Simulation summary

| Crystal | Symmetry | Case | Theory | Remark | Result |
|---|---|---|---|---|---|
| Zr₄IrPd₃ | No. 6 | - | r2SCAN | - | iridium electric field gradient (V_zz) 21.7 ×10²¹ V/m²; asymmetry parameter η of the Ir EFG tensor 0.07; Ir NQCC (absolute value) 429 MHz; highest nuclear quadrupole resonance frequency of iridium 215 MHz |
| LiYPt₂Ge₂ | No. 164 | - | r2SCAN | - | platinum electric field gradient (V_zz) 18.9 ×10²¹ V/m²; asymmetry parameter η of the Pt EFG tensor 0.00 |
| non-crystalline (Al₂O₃)₀.₅₈(Bi₂O₃)₀.₄₂ | - | - | r2SCAN | a learned potential made the glass | static k value 18.267 |
| AuZn₂ | No. 63 | - | r2SCAN | - | gold electric field gradient (V_zz) -6.19 ×10²¹ V/m²; asymmetry parameter η of the Au EFG tensor 0.21; Au NQCC (absolute value) 81.9 MHz; highest nuclear quadrupole resonance frequency of gold 41.3 MHz |
| La₃RuPt₂Sn₃ | No. 189 | - | r2SCAN | - | ruthenium electric field gradient (V_zz) -1.22 ×10²¹ V/m² |
| shandite-type Ni₃Tl₂S₂ | - | - | r²SCAN + spin-orbit coupling | - | orbital moment of Ni for c-axis magnetisation 0.019 Bohr magnetons; μ_orb of Ni (spins ∥ a) 0.015 Bohr magnetons |
| Ba₆CuAg | No. 163 | - | r2SCAN | - | (ρλ)_max (worst transport axis) 91.9 ×10⁻¹⁶ Ω m²; spin polarisation of the current 20 % |
| MgNb₂O₄ | No. 57 | - | HSE06 + spin-orbit coupling | - | Seebeck coefficient S of the undoped material at 900 K 319 μV/K |
| La₂AuSn | No. 38 | 197Au Mössbauer spectroscopy | r2SCAN | - | QS(Au) 1.54 mm/s; gold electric field gradient (V_zz) 14.0 ×10²¹ V/m²; asymmetry parameter η of the Au EFG tensor 0.48 |
| La₂IrCl | No. 166 | - | r²SCAN+rVV10 | - | lanthanum electric field gradient (V_zz) -0.81 ×10²¹ V/m²; La NQCC (absolute value) 4.05 MHz; highest nuclear quadrupole resonance frequency of lanthanum 0.868 MHz; iridium electric field gradient (V_zz) -16.8 ×10²¹ V/m²; asymmetry parameter η of the Ir EFG tensor 0.00 |
| Zr₃Pt₂AuAl₃ | No. 189 | - | r2SCAN | - | gold electric field gradient (V_zz) -8.89 ×10²¹ V/m²; asymmetry parameter η of the Au EFG tensor 0.00; Au NQCC (absolute value) 118 MHz; highest nuclear quadrupole resonance frequency of gold 58.8 MHz |
| LiSbF6 | R-3 | Si on Sb's site, in the growth that favours it most | r²SCAN with HSE06 band edges | - | defect formation energy at the valence band maximum (q = -1) 4.66 eV |
| AgScW₂O₈ | No. 15 | - | r2SCAN | - | electron polaron mass 4.1 m_e |
| Ca₆GaN₅ | No. 193 | Ga interstitial (Gaᵢ) | r²SCAN with HSE06 band edges | further charges may be stable | zero-phonon line for hole capture in charge state +2 0.82 eV |
| In₂AlN₃ | No. 36 | Fe-on-In substitution (Fe_In) | r²SCAN with HSE06 band edges | - | (3+/2+) CTL above the VBM 0.10 eV; (2+/+) CTL above the VBM 0.29 eV |
| TaCoIrZn | No. 216 | - | r2SCAN | - | Curie–Weiss θ 209 K |